Simulation summary

Formula; Space group; System; Theory; Surface energy [J/m²]
(100)-oriented Sn₃Si₂CGe₄ surface; Imm2; 6.0 Å thick; PBEsol; 0.9